DFT results

NF3 adsorbed on α-cristobalite SiO2(101) with 2.4 OSiMe3 and 2.4 OH per nm² (coverage 0.61 per nm², reacted: split into CH3NF2 (with CH3 from the surface, unbound) and F (on Si), 1 F-N bond opened) was studied in r2SCAN+rVV10 (remark: not checked against measurements; one of several forms of this termination; other products may be lower), where its reactive adsorption energy from the gas (negative if exothermic) equals -3.70 eV.
Cl$_2$ adsorption on OH- and H-covered Si(100)-2×1, one OH and one H per dimer, all OH on the same side of the row (coverage 0.85 per nm², reacted: split into 2 × Cl (on Si), 1 Cl-Cl bond opened) was studied in RPBE-D3//r2SCAN+rVV10 (remark: not checked against measurements; other products may be lower), where its reactive adsorption energy from the gas (negative if exothermic) equals -3.44 eV.